Computed values

At the r2SCAN+rVV10 level, monoclinic U2MgK2Te6 (space group C2/m) shows a density of states at the Fermi energy including spin-orbit interaction of 0.20 per eV per atom.

According to r²SCAN, orthorhombic RhNbTa14 (space group Cmmm) has a ratio of absorption cross-section to particle volume for a small sphere suspended in water at wavelengths of 400 to 700 nm of 16 μm²/μm³ and a ratio of absorption cross-section to particle volume for a small sphere suspended in water at wavelengths of 700 to 1350 nm of 4.3 μm²/μm³.

At the r²SCAN level, tetragonal RhMg4Sc5 (space group P4/mmm) shows a computed bandgap of 0.00 eV.

According to r2SCAN+rVV10, monoclinic MnSb4S7 (space group C2/m) has a shortest Mn–S distance of 2.46 Å and a shortest Sb–S distance of 2.49 Å.

At the r²SCAN level, Au6ZnAl (space group P-6m2) shows a λ at the reflectance dip of 460 nm and a minimum reflectance of the dip of 41 %.

At the r2SCAN+rVV10 level, tetragonal ordered CsMg0.5Cd0.5As (space group P-4m2) shows an energy above the hull (EAH) of 0.0 meV/atom, an E_coh per atom of 2.52 eV atom⁻¹ and a density of 5.02 g/cm3.

According to r²SCAN, tetragonal ordered W0.4Mo0.6 (space group I4/mmm) has a plasma frequency ω_p of 7.45 eV, an rms Fermi velocity ⟨v_F²⟩^(1/2) of 8.32 ×10⁵ m/s, a resistivity–mean free path product (ρλ) of 7.94 ×10⁻¹⁶ Ω m², a lowest plasma frequency ω_p of 7.44 eV, a Drude plasma energy (maximum over directions) of 7.47 eV and a product of resistivity and electron mean free path along the most favourable axis of 7.78 ×10⁻¹⁶ Ω m².

According to r²SCAN, TlPtF6 (space group R-3) has a stiffness coefficient c15 of -3.7 GPa.

According to r²SCAN, rhombohedral Zn17NbSc (space group R3m) has an atomic volume of 14.6 Å³ per atom.

According to r²SCAN, hexagonal In2La6Ge (space group P-62m) has a ΔE_f of -0.58 eV atom⁻¹.

At the r²SCAN level, monoclinic AmKO4 (space group C2/c) shows a density of states effective mass for electrons of 6.2 m_e, an electron effective density of states (Nc) at 300 K of 3.8e+20 cm^-3, a CB1–CB2 separation within the CBM spin channel of 0.21 eV, a hole effective mass m_h* of 4.9 m_e, a valence-band density-of-states effective mass of 12 m_e and an effective density of states in the valence band at 300 K of 1e+21 cm^-3.

At the r2SCAN+SOC level, triclinic C12H14Cl2N2OS (space group P-1) shows a spin-orbit-induced spin splitting in the valence band of 0.00 meV, a valence-band spin-splitting constant of 0.00 eV Å, a SOC-induced conduction-band spin splitting of 0.00 meV and a spin-splitting coefficient α_CB of 0.00 eV Å.